Calculated properties

When a surface Zn atom (bonded to H and 3 O; 0.3 Å above the adsorbate-free surface's top heavy atom) beside reacted GeH4 (split into GeH3 (on O) and H (on Zn)) on bare wurtzite ZnO(10-10) (coverage 0.75 per nm²) is calculated with PBEsol ΔSCF on r2SCAN+rVV10 geometries (remark: its lab check passed, but had no case like this; its calibration, in a metal, may not carry over; other products may be lower), the core-level Zn 2p3/2 binding energy (from the vacuum level of the adsorbate-free surface, calibrated to one measured line) is 1026.45 eV.